DFT results

Q: What does PBE give for SnBi2Te4 [Cccm]?
A: The energy relative to the I-4m2 order is -5.378 meV/atom.